Calculated properties

Calculations on an isolated Rh atom on suspended defect-free single-layer 2H-MoS2, strained 2% biaxially in tension with rev-vdW-DF2 on r2SCAN+rVV10 geometries (remark: not checked against measurements) yield a barrier to pass through the sheet from where it lands of 2.82 eV.
With PBE0-D3(BJ), we obtain for the gas-phase reaction [PbI2]2 → 2 PbI2 (remark: not checked against measurements) a dissociation enthalpy at 298 K of 118.6 kJ/mol and a reaction entropy at 298 K and 1 bar of 183 J/(mol K).
Calculations on an In atom (bonded to 5 O; 2.52 Å from the defect) at interstitial H (charge +1; as a hydroxyl; nearest metals In at 2.5 Å, Ga at 2.6 Å, Ga at 2.7 Å, Zn at 2.7 Å and In at 3.0 Å) in a-InGaZnO4 with LAK on r2SCAN geometries (remark: such values missed their lab check, which had only other elements; a learned potential made the glass) yield a quadrupole coupling C_Q of ¹¹⁵In of 212 MHz.
With PBEsol + non-self-consistent spin-orbit coupling on rescaled r2SCAN geometries, we obtain for a free-standing 1.75 nm thick (110) film of Rh in Fm-3m (13 atomic layers, 300 K, current along [1-10]) (remark: not checked against measurements; functionals differ widely on its moments) a ballistic conductance per width (Fermi level shifted by -0.2 eV) of 35.5 G₀/nm, a ballistic conductance per width (Fermi level shifted by -0.1 eV) of 36.5 G₀/nm, a ballistic conductance per width (Fermi level shifted by +0.1 eV) of 36.0 G₀/nm and a ballistic conductance per width (Fermi level shifted by +0.2 eV) of 38.4 G₀/nm.
Calculations on the reaction C-H* + RuO4 → C-(RuO4·H)* at a full inhibitor layer of octylphosphonic acid (bound by OctPO3H2 + OH* → PC8H18O3* + H2O; 0.7 per nm²) on methylated a-SiO2 slab modeling SiOCH, bearing 2.8 Si-CH3 groups and 1.4 OH groups per nm² (surface cell area 1.45 nm²) with r2SCAN+rVV10 (remark: an unconfirmed saddle; one patch of a glass that a learned potential made; the slab may have a lower form) yield a Bader charge of the reacting C atom at the transition state of -0.79 e and a Bader charge of the reacting H atom at the transition state of 0.44 e.
Calculations on the gas-phase reaction HfMeCl3 → HfMeCl2 + Cl with PBE0-D3(BJ) yield a Hf-Cl distance to the leaving ligand in the reactant of 2.314 Å, a total Wiberg-Mayer bond order to the leaving ligand of 1.06, a relaxed force constant of the bond that breaks of 250 N/m, a Bader charge on the leaving ligand in the reactant of -0.63 e and an electronic dissociation energy to unrelaxed fragments of 545 kJ/mol.
Calculations on interstitial H in cubic Y2O3 in Ia-3 with HSE yield a distance from the H atom to its nearest neighbour, O (charge +1) of 0.99 Å.
With ωB97M-V/SMD//B3LYP-D4 with 12 explicit outer waters, we obtain for the aqueous equilibrium [Ce(H2O)8]³⁺ + C3H2O4²⁻ ⇌ [Ce(C3H2O4)(H2O)8]⁺ (ligand, in any protonation state: malonate) (remark: this method missed its lab check; the method's mean absolute error on like measurements is 1.8 log units) a log10 of the binding constant at 25 °C of 4.1 and a standard Gibbs energy of reaction at 25 °C of -23.6 kJ/mol.
Calculations on a surface O atom (bonded to Hf, and to Zr of the adsorbate; accepting an H bond from O; 1.3 Å below the adsorbate-free surface's top heavy atom) beside intact adsorbed ZrCl4 on amorphous HfO2 with 6.7 OH per nm² (coverage 0.84 per nm²) with r2SCAN on r2SCAN+rVV10 geometries (remark: one small patch, and a learned potential made the glass; a bond of the surface opens) yield a Bader charge of O (ground state) of -1.25 e and a Bader charge of O (with the core hole, counting its charge) of -0.77 e.
With RPBE//rev-vdW-DF2, we obtain for CH3C(CH3)N(a) → CH3C(CH2)N(a) + H(a) on the Mo(321) facet an activation barrier from the adsorbed reactant of 0.44 eV.
Calculations on interstitial O in amorphous In-Ga-Zn oxide (In:Ga:Zn = 1:3:6) (at a site where it rests at charge 0 as a peroxide ion, with O bonded to Ga at 2.25 Å, In at 2.27 Å, and O bonded to Ga at 1.92 Å, Zn at 2.03 Å, Zn at 2.27 Å) with DD-PBE0 (remark: a learned potential made the glass; not checked against measurements, and a related check on crystals missed; a single hole may be bound too weakly; one site in one model) yield an effective correlation energy U of -0.68 eV.
With RPBE-D3//r2SCAN+rVV10, we obtain for SiH2(NMe2)2 adsorbed on bare monoclinic ZrO2(-111) (associative (non-dissociative) adsorption at 0.75 nm⁻²) (remark: not checked against measurements) an adsorption energy (negative if bound) of -1.74 eV.
Calculations on the band of the bend of SiH bonded to Ge and two Si (2 modes per cell) at the reacting site after the step GeH3* → GeH* + H2(g) (at two bonded surface atoms (Ge-GeH3 and Ge-H)) on otherwise hydrogen-terminated Si(110) surface (1.3 nm² surface cell) with rev-vdW-DF2 (remark: not checked against measurements; the product may have lower forms) yield an infrared intensity (per cell, field normal to the surface) of 0.8 km/mol.
With rev-vdW-DF2, we obtain for SiFN(CH3)2(ads) → N(CH3)2(ads) + SiF(ads) on δ-Ni2Si(100) with Ni termination, axes b < a < c a N-Si distance in the transition state (breaking bond) of 2.54 Å, a magnitude of the transition state's imaginary frequency (rigid slab) of 115 cm-1, a net Bader charge on the adsorbate in the transition state of -0.18 e and a zero-point correction to the forward barrier of -0.05 eV.
With optB88-vdW//rev-vdW-DF2, we obtain for the reaction SiCl* + H* → HCl* + Si* on Mo/Si-terminated tetragonal MoSi2(110) (remark: not checked against measurements) a reaction energy (each species adsorbed separately) of 0.78 eV.
Calculations on the etch step F2(g) → F (on a further Ge) + F (on a further Si), with the surface's Ge-Si parted (the first reaction of F2 near the Si-Ge back bond of (*Ge)SiF3; once the site has reacted with 2 F2) on Si0.5Ge0.5(100)-(2×1), with one F on each dimer atom (at a site where one Ge atom starts bonded to Si at 2.36, Ge at 2.43, Ge at 2.44, Ge at 2.45 Å, 1.22 nm² cell) with r2SCAN+rVV10 (remark: one random arrangement of the alloy; the saddle may be that of another motion) yield a zero-point correction to the activation barrier (from the adsorbed state) of -0.01 eV and a zero-point correction to the transition-state energy (relative to the separated reactants) of 0.01 eV.